Q: What does GGA-PBEsol give for tetragonal ThCo2B2 in I4/mmm, tetragonal?
A: The ρ_ph(300 K) along the most conductive axis is 6.08 uOhm cm, the resistivity anisotropy ρ_max/ρ_min is 3.21, the phonon contribution to the electrical resistivity at 77 K (Ziman formula) is 1.56 uOhm cm, the phonon-limited TCR at 300 K is 0.40 % per K, the τ_Drude(300 K) is 23.5 fs and the ħω_p (PBEsol) is 4.30 eV.

Q: What does GGA-PBEsol give for tetragonal NaNb3Au2 in P4/mmm, tetragonal?
A: The ρ_ph(300 K) along the most conductive axis is 27.12 uOhm cm, the resistivity anisotropy ρ_max/ρ_min is 2.08, the phonon contribution to the electrical resistivity at 77 K (Ziman formula) is 6.02 uOhm cm, the phonon-limited TCR at 300 K is 0.353 % per K, the τ_Drude(300 K) is 7.8 fs and the ħω_p (PBEsol) is 4.36 eV.

Task: estimate the GGA-PBEsol result for ThNiAl in P-62m.
Answer: ρ_ph(300 K) along the most conductive axis 31.90 uOhm cm, resistivity anisotropy ρ_max/ρ_min 2.37, phonon contribution to the electrical resistivity at 77 K (Ziman formula) 10.11 uOhm cm, phonon-limited TCR at 300 K 0.35 % per K, τ_Drude(300 K) 13.3 fs and ħω_p (PBEsol) 2.66 eV

Task: estimate the GGA-PBEsol result for orthorhombic LaSn in Cmcm, orthorhombic.
Answer: ρ_ph(300 K) along the most conductive axis 28.25 uOhm cm, resistivity anisotropy ρ_max/ρ_min 5.30 and square-wire resistivity ρ (w = 8 nm, T = 300 K) 38.5 uOhm cm

Q: What does r2SCAN meta-GGA give for MgB in P63/mmc?
A: The ρ_ph(300 K) along the most conductive axis is 5.84 uOhm cm, the resistivity anisotropy ρ_max/ρ_min is 1.83, the ρ_ph(77 K) from Ziman's formula with r2SCAN is 0.30 uOhm cm, the temperature coefficient of resistivity (TCR) due to electron-phonon scattering at 300 K, calculated with r2SCAN is 0.56 % per K, the r2SCAN Drude scattering time τ at 300 K is 25.6 fs and the r2SCAN plasma frequency is 5.26 eV.

Task: estimate the GGA-PBEsol result for orthorhombic YRhH4 in Cmcm, orthorhombic.
Answer: ρ_ph(300 K) along the most conductive axis 12.18 uOhm cm, resistivity anisotropy ρ_max/ρ_min 7.10, phonon contribution to the electrical resistivity at 77 K (Ziman formula) 2.87 uOhm cm, phonon-limited TCR at 300 K 0.471 % per K, τ_Drude(300 K) 13.6 fs and ħω_p (PBEsol) 4.03 eV

Q: What does GGA-PBEsol give for orthorhombic IrCuB in Fdd2, orthorhombic?
A: The ρ_ph(300 K) along the most conductive axis is 36.97 uOhm cm, the resistivity anisotropy ρ_max/ρ_min is 1.67, the phonon contribution to the electrical resistivity at 77 K (Ziman formula) is 8.51 uOhm cm, the phonon-limited TCR at 300 K is 0.379 % per K, the τ_Drude(300 K) is 19.0 fs and the ħω_p (PBEsol) is 2.27 eV.

Task: estimate the r2SCAN meta-GGA result for tetragonal ZrCuSiAs in P4/nmm, tetragonal.
Answer: ρ_ph(300 K) along the most conductive axis 13.66 uOhm cm, resistivity anisotropy ρ_max/ρ_min 3.27, ρ_ph(77 K) from Ziman's formula with r2SCAN 1.61 uOhm cm, temperature coefficient of resistivity (TCR) due to electron-phonon scattering at 300 K, calculated with r2SCAN 0.402 % per K, r2SCAN Drude scattering time τ at 300 K 24.8 fs and r2SCAN plasma frequency 3.33 eV